DFT results

K4MnNp3O12 (space group Im-3m, #229) / r2SCAN+U / calculated bandgap energy 2.0 eV
LaCrReO6 (space group P-31c, #163) / r2SCAN+U shifted to the HSE06 gap / long-wavelength refractive index 2.32 / high-frequency dielectric constant ε_∞ 5.40 / refractive index at 589 nm 2.36 / zero-frequency electronic birefringence Δn(0) 0.128 / optical birefringence at 589 nm 0.526 / direct absorption onset at α = 1 μm⁻¹ 1.60 eV
type-V clathrate Si (space group P63/mmc) / r²SCAN / Pugh's ratio B/G 1.65 / v_l 8.62 km s⁻¹ / v_t 4.99 km s⁻¹ / mean sound velocity v_m 5.54 km s⁻¹ / Debye temperature T_D 577 K / theoretical minimum κ_L 1.3 W/m-K; vs measured: Si (Fd-3m): longitudinal speed of sound 8.929 km/s (298 K, quasi-isotropic), transverse speed of sound 5420 m/s (average value); Si (phase not stated): Debye temperature 645 K (listed as high-temperature value)
CrCoP2 (space group Pmn2_1, #31) / r²SCAN / volume per atom 12 Å3/atom